DFT results

Within PBEsol, a (110) slab of Nb-Au compound NbAu (space group P4/mmm, No. 123) (6.0 Å thin film) is found to have a calculated band gap of 0.0 eV.
The (010) surface of GdSeO3Cl (space group Pnma) (7.0 Å film) was studied in HSE06, where its calculated band gap equals 5.8 eV.
A (110) slab of Hf-Ir-Sn compound HfIrSn (space group F4̄3m, No. 216) (6.7 Å thin film) was studied in r²SCAN, where its calculated band gap equals 0.0 eV.
A (010) slab of mercury zinc telluride HgZn₂Te₃ (space group Imm2, No. 44) (6.6 Å thin film) was studied in HISS+SOC, where its calculated band gap equals 2.2 eV.
Within HISS, a (112̄0) slab of zirconium niobium carbide ZrNb₃C₃ (space group R3m, No. 160) (6.3 Å thin film) is found to have a calculated band gap of 0.0 eV.
Within r²SCAN+D3(BJ), the (100) surface of Cd2STe (space group Pmn21) (10.9 Å film) is found to have a calculated band gap of 1.9 eV.
Within HSE06, a (112̄0) slab of Y-Hf-Pt-Ga compound YHfPt₄Ga₂ (space group P6̄m2, No. 187) (4.3 Å thin film) is found to have a calculated band gap of 0.0 eV.
A (001) slab of Sc-Zn-Sn compound ScZnSn (space group Pnma, No. 62) (12.3 Å thin film) was studied in PBEsol, where its calculated band gap equals 0.0 eV.